Simulation summary

ordered Hg$_{0.25}$Cd$_{0.75}$Se (space group Pmn2$_{1}$) by r2SCAN+rVV10 and r2SCAN → hole polaron mass 1.1 m_e
Hf$_{2}$V$_{3}$Mn (space group R-3m) by DFT-r2SCAN → spin wave stiffness 2070 meV Å², exchange stiffness 14 pJ/m
Rb2KHg3F12 (space group P-1) by DFT-r2SCAN → volume 19.1 Å³/atom
CuPt-ordered GaAs$_{0.5}$P$_{0.5}$ (space group R3m), native As interstitial by r2SCAN with HSE06 band edges → zero phonon line (hole capture at charge -1) 0.99 eV, relaxation energy (hole capture at charge -1) 0.26 eV, mean phonon energy (hole capture at charge -1) 28 meV, emission peak if radiative (hole capture at charge -1) 0.73 eV, emission width at 300 K (hole capture at charge -1) 0.29 eV
La$_{4}$Ir$_{2}$Sn (space group Cmcm) by DFT-r2SCAN → field gradient Vzz (Ir) 22.8 ×10²¹ V/m², field gradient's asymmetry (Ir) 0.11, quadrupole coupling size (Ir) 449 MHz, highest NQR line (Ir) 225 MHz
C$_{31}$H$_{26}$N$_{2}$O$_{4}$S$_{2}$ (space group P1) by r2SCAN+rVV10 shifted to the HSE06 gap → refractive index at 589 nm 1.78, direct absorption at 589 nm 6.1 per μm
MnRhO$_{4}$ (space group Cmmm) by DFT-HSE06 → sizes of the largest moments within atomic spheres (Mn) 2.77 μB, sizes of the largest moments within atomic spheres (Rh) 0.55 μB, sizes of the largest moments within atomic spheres (O) 0.13 μB
Ag$_{7}$AsS$_{6}$ (space group P2$_{1}$3), at the r2SCAN geometry by G0W0 from HSE06 → calculated least direct gap 1.92 eV
Fe2IrPt2 (space group Immm) by DFT-r2SCAN → field gradient Vzz (Ir) 13.9 ×10²¹ V/m², field gradient's asymmetry (Ir) 0.91, quadrupole coupling size (Ir) 273 MHz, highest NQR line (Ir) 155 MHz
V$_{3}$Ir$_{2}$Ga$_{3}$ (space group P-62m), 193Ir nuclear gamma resonance (NGR) spectrum by DFT-r2SCAN → quadrupole splitting (Ir) -1.75 mm/s, field gradient Vzz (Ir) -11.3 ×10²¹ V/m², field gradient's asymmetry (Ir) 0.00
La4AuSe2S (space group P2/m) by r2SCAN+rVV10 → field gradient Vzz (Au) -23.4 ×10²¹ V/m², field gradient's asymmetry (Au) 0.72, quadrupole coupling size (Au) 309 MHz, highest NQR line (Au) 167 MHz
Mg8Rh2Au (space group C2/m) by DFT-r2SCAN → field gradient Vzz (Au) -13.6 ×10²¹ V/m², field gradient's asymmetry (Au) 0.91, quadrupole coupling size (Au) 179 MHz, highest NQR line (Au) 101 MHz
FeNiIr$_{2}$ (space group C2/m) by r2SCAN + spin-orbit coupling → magnetic anisotropy constant 4.95 MJ/m³, magnetic anisotropy energy 0.80 meV per magnetic atom
VPd$_{4}$Ag (space group Pmmm) by r2SCAN + spin-orbit coupling → magnetic anisotropy constant 0.024 MJ/m³, magnetic anisotropy energy 0.014 meV per magnetic atom
tetragonal zinc tin arsenide (100)/cubic gallium antimonide (100) heterointerface, fit 2 by DFT-HSE06 (remark: not checked against measurements) → conduction offset (film less substrate) -0.40 eV
TlSbO2 (space group C2/c) by r2SCAN+rVV10 → rms displacement at 298 K (O, a) 0.114 Å, rms displacement at 298 K (O, b) 0.168 Å, rms displacement at 298 K (O, c) 0.098 Å
SnIrO$_{4}$ (space group Cmmm) by DFT-r2SCAN → Neel temperature 85 K, fastest magnon speed 18 km/s
Ba$_{7}$Zr(BO$_{3}$)$_{6}$ (space group R-3), La atom occupying a Ba lattice site, Wyckoff site 3a, (x, y, z) = (0, 0, 0), atomic chemical potentials minimizing the defect formation energy by r2SCAN with HSE06 band edges (remark: further charges may be stable) → formation energy with Fermi level at valence band top (charge +1) -3.64 eV, formation energy with Fermi level at valence band top (charge 0) 0.70 eV
Ti2AuZn6 (space group Cmmm) by DFT-r2SCAN → field gradient Vzz (Au) 7.63 ×10²¹ V/m², field gradient's asymmetry (Au) 0.16
ordered Mg$_{0.25}$Cd$_{0.5}$Zn$_{0.25}$O (space group Imma) by GW (G0W0 from r2SCAN) → calculated least direct gap 2.33 eV, calculated band gap with spin-orbit coupling 2.33 eV, calculated least direct gap with spin-orbit coupling 2.33 eV
ReP3 (space group Pnma) by HSE06 + spin-orbit coupling → undoped Seebeck coefficient (c, 300 K) 40 μV/K, undoped Seebeck coefficient (c, 600 K) 36 μV/K, undoped Seebeck coefficient (c, 900 K) 26 μV/K
Ba$_{2}$CaPd$_{3}$O$_{6}$ (space group Fmmm), O vacancy, Wyckoff site 32p, x = 0.19, y = 0.12, z = 0.4 by DFT-HSE06 → transition level above valence band (-1/-2) 2.35 eV, transition level below conduction band (-1/-2) 0.71 eV
Sr$_{2}$Rh$_{3}$AuSn$_{4}$ (space group P-4m2) by DFT-r2SCAN → quadrupole coupling size (Au) 173 MHz, highest NQR line (Au) 86.5 MHz
NaPdHg (space group Imma) by DFT-r2SCAN → field gradient Vzz (Hg) -39.6 ×10²¹ V/m², field gradient's asymmetry (Hg) 0.55, quadrupole coupling size (Hg) 371 MHz, highest NQR line (Hg) 195 MHz
Cs$_{3}$Rb$_{2}$OsO$_{6}$ (space group C2/m) by DFT-r2SCAN → quadrupole coupling size (Os) 358 MHz, highest NQR line (Os) 181 MHz
Fe$_{2}$Rh$_{6}$Pt (space group C2/m) by DFT-r2SCAN → field gradient Vzz (Pt) -3.98 ×10²¹ V/m², field gradient's asymmetry (Pt) 0.38
SrLa$_{2}$Rh (space group P6$_{3}$/mmc) by DFT-r2SCAN → field gradient Vzz (Sr) 0.01 ×10²¹ V/m², field gradient Vzz (La) 1.42 ×10²¹ V/m², field gradient's asymmetry (La) 0.00, quadrupole coupling size (La) 7.07 MHz, highest NQR line (La) 1.51 MHz, field gradient Vzz (Rh) -2.07 ×10²¹ V/m²
La3ONS2 (space group C2/m), S on N's site by r2SCAN with HSE06 band edges (remark: further charges may be stable) → transition level above valence band (+1/0) 2.88 eV, transition level below conduction band (+1/0) 0.04 eV
La$_{4}$PtCu$_{3}$ (space group Pmm2) by DFT-r2SCAN → field gradient Vzz (Pt) 17.7 ×10²¹ V/m², field gradient's asymmetry (Pt) 0.91
ordered CuAlTe$_{1.5}$S$_{0.5}$ (space group C2) by r2SCAN+rVV10 → rms displacement at 298 K (Cu, a) 0.126 Å, rms displacement at 298 K (Cu, b) 0.126 Å, rms displacement at 298 K (Cu, c) 0.128 Å, rms displacement at 298 K (Al, a) 0.098 Å, rms displacement at 298 K (Al, b) 0.103 Å, rms displacement at 298 K (Al, c) 0.101 Å
cubic copper tantalum sulfide (110) on rhombohedral bismuth ferrite (11-20) by r2SCAN+rVV10 → work of separation 0.80 J/m², interface dipole 1.53 eV
Ti$_{3}$FeCo$_{4}$ (space group P4/mmm) by r2SCAN + spin-orbit coupling → orbital moments (spins along c, Fe) 0.051 μB, orbital moments (spins along a, Fe) 0.052 μB